First-principles data

amorphous indium gallium zinc oxide with an atomic ratio of In:Ga:Zn = 4:2:3, Zn atom (bonded to 4 O at 1.92 to 2.02 Å), defect-free, melt-quenched sample 1 by HSE06 on r2SCAN geometries (remark: such values missed their lab check; a learned potential made the glass; the sign means little, as η is near 1) → ⁶⁷Zn quadrupolar coupling constant C_Q 6.0 MHz
conversion of adsorbed CH3C(O)CHCCHCH and adsorbed oxygen into adsorbed CH3C(O)CHCCHC and adsorbed OH on Ir(111) by harmonic transition-state theory on optB88-vdW//rev-vdW-DF2 (remark: the same calculation in rev-vdW-DF2 missed its lab check on barriers) → log₁₀(k_1/s⁻¹), forward step, per site with θ = 1 for each adsorbed reactant, T = 200 °C 0.4, log₁₀(k_1/s⁻¹), forward step, per site with θ = 1 for each adsorbed reactant, T = 300 °C 2.6, log₁₀(k_1/s⁻¹), forward step, per site with θ = 1 for each adsorbed reactant, T = 400 °C 4.2, log10 of the reverse rate constant in s⁻¹ at 300 °C, per site at unit coverages 5.5
hexagonal close-packed Ru(0001) coated with a thin melt-quenched Al2O3 film, layer areal density 49 atoms/nm², average of 2 samples, 101 Å² in-plane cell by r²SCAN (remark: a learned potential made the layer) → mean Ru-Al nearest-neighbour distance for bonds between added atoms and the substrate 2.85 Å, mean Ru-O nearest-neighbour distance for bonds between added atoms and the substrate 2.13 Å
short-circuited RuAl(110)/ZrO2(001)/RuAl(110) capacitor with a ferroelectric Pca2_1 film, 8 cation layers, mismatch taken up by straining the CsCl-type RuAl, abrupt interfaces, no domain walls, P = 0 taken at cubic fluorite by TASK on r2SCAN+rVV10 geometries (remark: not checked against measurements) → out-of-plane E-field in the film (negative if depolarizing) 1.1 MV/cm
amorphous Al2O3 film surface with an areal OH density of 7.2/nm², MoO2Cl2 adsorbed on a full inhibitor layer of iodoethane (bound by EtI + H* → C2H5* + HI; 4.5 per nm²), less one molecule per cell,, A = 1.11 nm² per cell by optB88-vdW//r2SCAN+rVV10 (remark: not checked against measurements; one patch of a glass that a learned potential made; the slab has a lower form) → energy of molecular adsorption, with negative values meaning bound -1.07 eV
amorphous indium gallium zinc oxide with an atomic ratio of In:Ga:Zn = 5:1:3, O atom (bonded to 2 In and 2 Zn; 3.13 Å from the defect) at interstitial H (charge -1; as H on metal; nearest metals Zn at 1.7 Å, Zn at 1.8 Å, Zn at 1.9 Å, In at 3.3 Å and In at 3.3 Å) by r²SCAN (remark: such values missed their lab check; a learned potential made the glass; usually not the lowest form at this charge) → nuclear quadrupole coupling constant C_Q of ¹⁷O -2.12 MHz, electric field gradient asymmetry parameter 0.69
gas-phase dissociative ionization e⁻ + Ru(Me-amd)2(CO) → Ru(Me-amd)(CO) + Me-amd⁺ (rearranged) + 2 e⁻, Me-amd: N,N'-dimethylacetamidinato by ωB97M-V//ωB97X-D3(BJ) (remark: not checked against measurements) → thermodynamic threshold energy at 0 K 11.71 eV
m-hafnium oxide, Ru_Hf defect, total spin moment of 0 μB in the -2 charge state and 1 μB in the -3 charge state by HSE06 (remark: a lower electronic state was found; one charge is never the lowest (negative U); from an extrapolated curve; such values missed their lab check) → energy released on relaxing charge state -3 from the equilibrium geometry of charge state -2 to its own 2.16 eV